Calculated properties

compound	space group	case	method	remark	result
Mo	Im-3m	interstitial-substitutional O-P pair (P on the Mo site), 108-site supercell, pair distance 2.81 Å, no shared host neighbors, O coordinated to 5 Mo	RPBE on rescaled r²SCAN geometries	not checked against measurements; the interaction reaches far, so further shells and periodic images may matter	E_bind (> 0 attractive, < 0 repulsive) 0.652 eV
elemental ruthenium	P6_3/mmc	Cu on one Ru site paired with Cl displaced from the center of a second, vacant Ru site, 96-atom host supercell	PBEsol on rescaled r²SCAN geometries	the same calculation in r2SCAN missed its lab check on indium's pairs in Cu and Ag; may include binding to the vacancy beside Cl	E_b of the most stable configuration found (E_b > 0 for attraction) 0.382 eV
one V atom on free-standing graphene with a six-atom hole (one ring) whose 6 rim atoms each carry one F	-	-	RPBE on r²SCAN+rVV10 geometries	the same calculation in r2SCAN+rVV10 missed its lab check; a lower state that displaces an atom of the sheet isn't counted	adsorption energy at the most stable site, relative to the isolated atom (positive = bound) 0.49 eV; energy at the most stable site relative to an adatom on the pristine sheet 0.17 eV
Cu	Fm-3m	Zn-F pair (Zn on Cu's site and F on Cu's site), 108-site supercell	DFT (r2SCAN)	this method missed its lab check on indium's pairs in Cu and Ag	E_b of the most stable configuration found (E_b > 0 for attraction) 0.093 eV
one P atom on free-standing monolayer 1H-MoS₂ lacking two S atoms, one from each face and as near each other as possible	-	-	HSE06-D3(BJ) on r²SCAN+rVV10 geometries	barely checked against measurements	E_b (most stable site, vs. free atom, positive when bound) 5.23 eV; energy relative to an adatom on the pristine sheet, at its deepest site -4.35 eV
Co	Fm-3m	Mn-N pair (Mn on Co's site and interstitial N), 108-site supercell	PBEsol on rescaled r²SCAN geometries	not checked against measurements; the functionals find different magnetic states	E_b of the most stable configuration found (E_b > 0 for attraction) 0.294 eV
single Hf atom on unsupported 1H-phase TaS₂ monolayer with one substitutional O at an upper-face S site	-	-	rev-vdW-DF2	the same calculation in r2SCAN+rVV10 missed its lab check	adsorption energy at the most stable site, relative to the isolated atom (positive = bound) 7.70 eV; transition-state energy for penetration relative to the free atom -4.40 eV; formation energy at the most stable site, referenced to bulk Hf -1.22 eV; ΔE_TS for passing through the sheet (ref. bulk Hf) 2.08 eV; energy at the most stable site relative to an adatom on the pristine sheet -0.55 eV; energy at the top of the pass-through path measured from the adatom state on the pristine monolayer 2.75 eV
Ir	Fm-3m	Si_Ir–O_Ir pair (with O off-center), 108-site supercell, pair separation 4.53 Å, lattice-site separation 3.85 Å, no common host neighbors, O coordinated by 3 Ir	PBEsol on rescaled r²SCAN geometries	the same calculation in r2SCAN missed its lab check on indium's pairs in Cu and Ag; may include binding to the vacancy beside O; the interaction reaches far, so further shells and periodic images may matter	E_bind (> 0 attractive, < 0 repulsive) -0.115 eV
Al	Fm-3m	W-O pair (W on Al's site and interstitial O), 108-site supercell, 4.31 Å apart, sharing 1 host neighbour, O beside 4 Al	RPBE on rescaled r²SCAN geometries	not checked against measurements; may not be converged with the k-mesh	E_bind (> 0 attractive, < 0 repulsive) 0.038 eV
Y single atom on pristine 1T-phase SnS₂ monolayer, free-standing	-	-	r²SCAN+rVV10	this method missed its lab check; may not be converged; a lower state that displaces an atom of the sheet isn't counted	adsorption energy at the most stable site, relative to the isolated atom (positive = bound) 5.90 eV; formation energy at the most stable site, referenced to bulk Y -1.57 eV
Rh	Fm-3m	Cl-O pair (Cl on Rh's site and interstitial O), 108-site supercell, 2.30 Å apart, sharing no host neighbours, O beside 3 Rh	DFT (r2SCAN)	not checked against measurements; the interaction reaches far, so further shells and periodic images may matter	E_bind (> 0 attractive, < 0 repulsive) 0.983 eV
one Na atom on free-standing single-layer 1H-MoS₂ with 2 S vacancies at nearest separation across the two faces, at +4% (tensile) biaxial strain	-	-	r²SCAN+rVV10	this method missed its lab check	adsorption energy at the most stable site, relative to the isolated atom (positive = bound) 2.74 eV; formation energy at the most stable site, referenced to bulk Na -1.60 eV; energy at the most stable site relative to an adatom on the pristine sheet -0.60 eV
single Pb atom on free-standing ML 1T-HfSe₂ with a top-bottom Se vacancy pair at the shortest possible separation	-	-	r²SCAN+rVV10	this method missed its lab check; the empty opening is metastable	adsorption energy at the most stable site, relative to the isolated atom (positive = bound) 2.83 eV; formation energy at the most stable site, referenced to bulk Pb 0.27 eV; energy at the most stable site relative to an adatom on the pristine sheet -0.98 eV